Calculations on an Al(Hf)-W(Hf) pair in m-hafnium dioxide (charge -1, spin 1, about C1 symmetry, nucleus: O with 1 W at 2.14 Å and 3 Hf at 2.15 to 2.26 Å, 2.14 Å from the atom with the most spin) with PBEsol on HSE06 geometries yield a ¹⁷O isotropic hyperfine coupling constant of 1.30 MHz, an axial component of the ¹⁷O hyperfine tensor, (A∥ − A_iso)/2 of 2.26 MHz, a ¹⁷O quadrupole coupling constant of -1.88 MHz and an integrated spin magnetization in the atom's Voronoi volume of 0.075 electrons.